DFT results

HSE06 hybrid DFT run on interstitial H near the orthorhombic Hf0.5Zr0.5O2(100)/amorphous Al2O3 interface, site in a-Al2O3 at 3.6 Å from interface no. 1, bound to 1 O in the +1 state and to 2 Al in the -1 state (remark: one site in one model; includes a wider rearrangement of the stack; this method missed its lab check) finished: transition level above valence band of orthorhombic Hf0.5Zr0.5O2 (+1/-1) = 4.05 eV, transition level below conduction band of orthorhombic Hf0.5Zr0.5O2 (+1/-1) = 1.51 eV, transition level above valence band of amorphous Al2O3 (+1/-1) = 3.59 eV, transition level below conduction band of amorphous Al2O3 (+1/-1) = 1.84 eV
TASK run on interstitial H near the orthorhombic Hf0.5Zr0.5O2(100)/amorphous SiO2 interface, 2.3 Å on the Hf0.5Zr0.5O2 (orthorhombic) side of interface 1, bonded to 1 oxygen at charge +1 but to 1 silicon at charge -1 (remark: one site in one model; its depth differs with its charge; the same calculation in HSE06 missed its lab check) finished: transition level above valence band of orthorhombic Hf0.5Zr0.5O2 (+1/-1) = 2.86 eV